Calculated properties

## α-SrCN2, O-for-N substitution (O_N)
the study of a defect in HSE06 (with r2SCAN+rVV10's lattice and size correction) results
HSE06 defect acceptor level above the VBM: 3.15 eV
ionisation energy of the defect's deepest level with respect to the nearer band edge (HSE06): 1.74 eV
dopant donor level below the CBM (HSE06): 1.74 eV

## cubic GaAl3P4 (P-43m), Co-for-Al substitution (Co_Al)
the study of a defect in HSE06 (with r2SCAN's lattice and size correction) results
HSE06 defect acceptor level above the VBM: 0.41 eV
ionisation energy of the defect's deepest level with respect to the nearer band edge (HSE06): 0.41 eV